Computed values

According to r2SCAN0, an In-for-Si substitution in SiS<sub>2</sub> (silicon disulfide) (space group P2<sub>1</sub>/c) (25% In doping) has a calculated largest E<sub>g</sub> near the Fermi energy of 2.444 eV, a calculated highest occupied to lowest unoccupied eigenvalue gap of 1.748 eV, a total spin moment per cell of 1 μ_B and a maximum local spin moment of 0.403 μ_B. At the GGA-PBEsol level, the (11-20) facet of Cr<sub>2</sub>GaC (chromium gallium carbide) (space group R-3m) (thickness t = 4.3 Å) shows a magnetic moment per atom of 0.5 Bohr magnetons per atom. According to r2SCAN+SOC, LuCuSi (space group P63/mmc) (remark: doubtful: it includes the strain energy of another functional's geometry) has a formation enthalpy of -0.7 eV/atom. According to GGA-PBEsol, ordered Ba<sub>0.2</sub>Ca<sub>0.8</sub>Se (space group C2/m) (remark: doubtful) has a conduction-band effective mass of 0.39 m0.